Calculated properties

When Rh<sub>2</sub>Nb (Fd-3m, No. 227) is calculated with HSE12, the volume is 15 Å³/atom.

When CrMo<sub>2</sub>S<sub>2</sub>Se<sub>4</sub> (P3m1, No. 156) is calculated with r²SCAN+rVV10 (remark: not the ground state; doubtful), the volume is 20 Å³/atom.